compound; case; method; remark; result
(Gd, Ta)-codoped t-Hf0.5Zr0.5O2 (P42/nmc) with dopants on 12.5% and 12.5% of cation sites, respectively; fully relaxed, single Hf12Zr12Gd4Ta4O64 SQS; DFT-PBEsol; "not checked against measurements; the tetragonal cell is distorted, and is tetragonal only on average"; mean electronic dielectric constant 5.35
Co_5 on unpassivated Si(100) p(2×2) (buckled-dimer reconstruction); most stable configuration found, no reaction with the surface; r²SCAN+rVV10; "this method missed its lab check; an atom lies within the surface; rests on an intact structure that is metastable against reacting with the surface; its magnetic state differs between methods; the reference is hcp Co, though this method puts fcc lower"; E/atom above the bulk metal 0.69 eV